Calculations on Ni2InRuO6 (R3, no. 146) with r2SCAN yield a magnetic moment of 0.10 μB per atom.
Calculations on PbPtSnO6 (P4_2nm, no. 102) with r2SCAN+rVV10 yield a magnetic moment of 0.00 μB per atom.
Calculations on Ca7Mg16BeF48 (Pm) with r2SCAN0 yield a magnetic moment of 0.00 μB per atom.
With HSE06, we obtain for TaTeI3 (C2/c) a magnetic moment of 0.00 μB per atom.
Calculations on CaRhGe3 (Pm-3n, no. 223) with PBEsol yield a magnetic moment of 0.00 μB per atom.
With r2SCAN, we obtain for Ta6FeIr (Pm-3, no. 200) a magnetic moment of 0.00 μB per atom.
Calculations on Nb4BS4 (I4/mcm, no. 140) with r2SCAN yield a magnetic moment of 0.00 μB per atom.
With r2SCAN, we obtain for K3CaHP2O8 (C2/m, no. 12) a magnetic moment of 0.00 μB per atom.
Calculations on Hf9W4Se (P6_3/mmc, no. 194) with r2SCAN yield a magnetic moment of 0.00 μB per atom.
Calculations on CoOs2Au3Al4 (P4/nmm) with r2SCAN yield a magnetic moment of 0.00 μB per atom.
With r2SCAN, we obtain for CrSn3Ge12Te16 (R3m, no. 160) (remark: the magnetic order is undecided) a magnetic moment of 0.12 μB per atom.
Calculations on Mn2Sc2SiO12 (P-1, no. 2) with r2SCAN+rVV10 yield a magnetic moment of 0.00 μB per atom.
With r2SCAN, we obtain for CsPdCu5P2 (P4/mmm, no. 123) a magnetic moment of 0.00 μB per atom.
Calculations on BaCdO2 (P-4m2, no. 115) with r2SCAN+U yield a magnetic moment of 0.00 μB per atom.
With r2SCAN+rVV10, we obtain for rock-salt caesium bromide (Fm-3m, no. 225) a magnetic moment of 0.00 μB per atom.
Calculations on In2Ru2O7 (Fd-3m) with r2SCAN (remark: the magnetic order is undecided) yield a magnetic moment of 0.00 μB per atom.